tetragonal ScMnAc<sub>2</sub>O<sub>6</sub> (No. 123) / HSE06 / theoretical electronic band gap 0.00 eV
orthorhombic Al<sub>4</sub>SrSe<sub>7</sub> (No. 31) / HSE06 / theoretical electronic band gap 3.52 eV
orthorhombic SrCuCmS<sub>3</sub> (No. 63) / r²SCAN / theoretical electronic band gap 1.66 eV
hexagonal Nb<sub>4</sub>CoS<sub>8</sub> (No. 194) / HSE06 / theoretical electronic band gap 0.00 eV
monoclinic Al<sub>2</sub>Te<sub>5</sub> (No. 12) / GW (G0W0@r2SCAN) / theoretical electronic band gap 1.71 eV
Cs2Dy2HfS6 (C2/m) / HSE06 (remark: 4f levels left out) / theoretical electronic band gap 2.91 eV
tetragonal RhK<sub>2</sub>Cl<sub>2</sub>F<sub>4</sub> (No. 139) / HSE06 / theoretical electronic band gap 1.98 eV
orthorhombic Ni<sub>3</sub>GeS (No. 26) / HSE06 / theoretical electronic band gap 0.00 eV